First-principles data

Experimentally, undoped Cu2HgGeS4 (high-temperature orthorhombic, Pmn21) has a band gap of 1.6 eV.
Q: What does HSE06 give for chlorine at the sulfur position (site 3 of 3) in wurtzite-stannite Cu₂HgGeS₄ in Pmn2₁ (1 in 16) (remark: doubtful)?
A: The calculated widest gap near the Fermi level is 0.574 eV.

Task: estimate the DD-RSH-CAM result for the neutral fluorine vacancy (2-fold site) in CsMgTlF₄ in I4mm (35-atom cell).
Answer: calculated widest gap near the Fermi level 4.556 eV, calculated gap between filled and empty levels 1.755 eV, net spin moment of the cell 1 μB and largest spin moment on one atom 0.050 μB

Q: What does HSE06 give for a neutral lithium interstitial in TiSi₃C₄ in Amm2 (64-atom cell)?
A: The calculated widest gap near the Fermi level is 2.333 eV and the calculated gap between filled and empty levels is 0.000 eV.

Q: What does HISS give for sulfur at the tellurium position in ordered CdSe₀.₅Te₀.₅ in P3m1 (1 in 9)?
A: The calculated widest gap near the Fermi level is 1.514 eV and the calculated gap between filled and empty levels is 1.514 eV.

Task: estimate the r²SCAN+rVV10+SOC result for aluminum at the indium position (site 2 of 4) in In₄Ga₃P₃Sb₄ in P1 (1 in 8).
Answer: calculated widest gap near the Fermi level 0.325 eV and calculated gap between filled and empty levels 0.325 eV

Q: What does RS-DDH give for selenium at the tellurium position (site 4 of 4) in ordered CdS₀.₂Te₀.₈ in Cm (1 in 12)?
A: The calculated widest gap near the Fermi level is 1.282 eV and the calculated gap between filled and empty levels is 1.282 eV.

Q: What does HSE06 give for lead at the sodium position in CsNa₂H₃ in Immm (1 in 18) (remark: doubtful)?
A: The calculated widest gap near the Fermi level is 1.404 eV.

Q: What does HSE06+D3(BJ) give for CdHg₅S₆ in P1?
A: The calculated widest gap near the Fermi level is 2.066 eV and the calculated gap between filled and empty levels is 2.066 eV.